Simulation summary

According to LDA on r2SCAN+rVV10 geometries, an unsupported 8-cation-layer (011) slab cleaved from ferroelectric o-HfO2 (Pca21) (polar c axis, 3 NH substituting for O per face in a 37 Å² surface cell) (remark: not checked against measurements; includes the effect of the field from its faces' net charge; rough, as the bare film leaves this phase) has an energy change from the bare film (per O replaced by NH, taking up NH3 and giving off H2O, negative if favorable) of 1.181 eV.